* ScTi$_{3}$N$_{4}$ (Cmmm): DFT (r2SCAN) reflectance (450 nm) 13 %, reflectance (550 nm) 42 %, reflectance (633 nm) 74 %, reflectance (650 nm) 78 %
* LaYAu$_{2}$ (P4/mmm): DFT (r2SCAN) reflectance (450 nm) 55 %, reflectance (550 nm) 54 %, reflectance (633 nm) 53 %, reflectance (650 nm) 53 %
* YPd$_{2}$Au$_{3}$ (Imm2): DFT (r2SCAN) reflectance (450 nm) 57 %, reflectance (550 nm) 58 %, reflectance (633 nm) 61 %, reflectance (650 nm) 62 %
* FrInBi$_{2}$ (C2/c): r²SCAN+rVV10 reflectance (450 nm) 45 %, reflectance (550 nm) 44 %, reflectance (633 nm) 41 %, reflectance (650 nm) 40 %
* Y$_{3}$Si$_{2}$ (Immm): DFT (r2SCAN) reflectance (450 nm) 45 %, reflectance (550 nm) 46 %, reflectance (633 nm) 47 %, reflectance (650 nm) 47 %
* Hf6ZrAl (Amm2): DFT (r2SCAN) reflectance (450 nm) 51 %, reflectance (550 nm) 61 %, reflectance (633 nm) 61 %, reflectance (650 nm) 62 %
* AcRuPN (P4/nmm): DFT (r2SCAN) reflectance (450 nm) 32 %, reflectance (550 nm) 28 %, reflectance (633 nm) 30 %, reflectance (650 nm) 29 %
* TiVC (Pnma): DFT (r2SCAN) reflectance (450 nm) 48 %, reflectance (550 nm) 49 %, reflectance (633 nm) 50 %, reflectance (650 nm) 51 %
* HfNiAl4 (Cmcm): DFT (r2SCAN) reflectance (450 nm) 61 %, reflectance (550 nm) 61 %, reflectance (633 nm) 58 %, reflectance (650 nm) 58 %
* Hf$_{4}$ZrZn$_{5}$ (P4/mmm): DFT (r2SCAN) reflectance (450 nm) 56 %, reflectance (550 nm) 58 %, reflectance (633 nm) 55 %, reflectance (650 nm) 55 %
* BaNi$_{2}$In$_{3}$ (Cmcm): DFT (r2SCAN) reflectance (450 nm) 51 %, reflectance (550 nm) 48 %, reflectance (633 nm) 50 %, reflectance (650 nm) 50 %
* Hf2PN (P63/mmc): DFT (r2SCAN) reflectance (450 nm) 51 %, reflectance (550 nm) 53 %, reflectance (633 nm) 55 %, reflectance (650 nm) 55 %
* Y$_{3}$Ni$_{3}$Ga$_{8}$ (C2/m): DFT (r2SCAN) reflectance (450 nm) 51 %, reflectance (550 nm) 54 %, reflectance (633 nm) 58 %, reflectance (650 nm) 58 %
* TbAl (Pbcm): DFT (r2SCAN) reflectance (450 nm) 49 %, reflectance (550 nm) 54 %, reflectance (633 nm) 56 %, reflectance (650 nm) 57 %
* NiAs-type CuSn: DFT (r2SCAN) reflectance (450 nm) 78 %, reflectance (550 nm) 82 %, reflectance (633 nm) 80 %, reflectance (650 nm) 79 %
* La$_{2}$RuZn$_{6}$ (C2/m): DFT (r2SCAN) reflectance (450 nm) 53 %, reflectance (550 nm) 57 %, reflectance (633 nm) 58 %, reflectance (650 nm) 58 %
* Mg$_{4}$Ni$_{3}$Sn$_{8}$ (P-4m2): DFT (r2SCAN) reflectance (450 nm) 65 %, reflectance (550 nm) 68 %, reflectance (633 nm) 69 %, reflectance (650 nm) 69 %
* Sc$_{6}$GaBi$_{2}$ (P-62m): DFT (r2SCAN) reflectance (450 nm) 41 %, reflectance (550 nm) 41 %, reflectance (633 nm) 50 %, reflectance (650 nm) 50 %
* Sr$_{2}$PdAuIn$_{4}$ (Amm2): DFT (r2SCAN) reflectance (450 nm) 56 %, reflectance (550 nm) 55 %, reflectance (633 nm) 52 %, reflectance (650 nm) 51 %
* Mg$_{6}$PtGa$_{2}$ (P-62m): DFT (r2SCAN) reflectance (450 nm) 70 %, reflectance (550 nm) 76 %, reflectance (633 nm) 78 %, reflectance (650 nm) 78 %
* MgGa7 (Fm-3m): DFT (r2SCAN) reflectance (450 nm) 92 %, reflectance (550 nm) 90 %, reflectance (633 nm) 92 %, reflectance (650 nm) 92 %
* Nb$_{5}$SnGe$_{2}$ (I4/mcm): DFT (r2SCAN) reflectance (450 nm) 47 %, reflectance (550 nm) 49 %, reflectance (633 nm) 53 %, reflectance (650 nm) 53 %
* Y$_{3}$ZnAl$_{2}$ (P-3m1): DFT (r2SCAN) reflectance (450 nm) 57 %, reflectance (550 nm) 58 %, reflectance (633 nm) 58 %, reflectance (650 nm) 59 %
* LaNi$_{3}$ (R-3m): DFT (r2SCAN) reflectance (450 nm) 55 %, reflectance (550 nm) 58 %, reflectance (633 nm) 60 %, reflectance (650 nm) 60 %
* La$_{2}$Mo$_{2}$Ge$_{2}$C (C2/m): DFT (r2SCAN) reflectance (450 nm) 48 %, reflectance (550 nm) 48 %, reflectance (633 nm) 49 %, reflectance (650 nm) 49 %
* Pt2ZrIn (P63/mmc): DFT (r2SCAN) reflectance (450 nm) 49 %, reflectance (550 nm) 45 %, reflectance (633 nm) 35 %, reflectance (650 nm) 35 %
* WCo7 (P-6m2): DFT (r2SCAN) reflectance (450 nm) 66 %, reflectance (550 nm) 64 %, reflectance (633 nm) 66 %, reflectance (650 nm) 65 %
* YIn$_{4}$ (Imma): DFT (r2SCAN) reflectance (450 nm) 73 %, reflectance (550 nm) 73 %, reflectance (633 nm) 73 %, reflectance (650 nm) 73 %
* Y$_{2}$MgGa (P4/mmm): DFT (r2SCAN) reflectance (450 nm) 54 %, reflectance (550 nm) 54 %, reflectance (633 nm) 60 %, reflectance (650 nm) 60 %
* LaSc3Al8 (R3m): DFT (r2SCAN) reflectance (450 nm) 55 %, reflectance (550 nm) 62 %, reflectance (633 nm) 63 %, reflectance (650 nm) 63 %
* TiPdPtCu (F-43m): DFT (r2SCAN) reflectance (450 nm) 59 %, reflectance (550 nm) 49 %, reflectance (633 nm) 53 %, reflectance (650 nm) 52 %
* Zr5AuSb3 (P63/mcm): DFT (r2SCAN) reflectance (450 nm) 42 %, reflectance (550 nm) 48 %, reflectance (633 nm) 52 %, reflectance (650 nm) 53 %